{"compound": "MnAlSi", "space_group": "I4mm, No. 107", "method": "DFT (r2SCAN)", "bulk modulus [GPa]": 188}
{"compound": "ZnInGaGeAs₄(110) surface", "space_group": "Pc, No. 7", "method": "DFT (r2SCAN)", "surface energy [J/m2]": 0.6}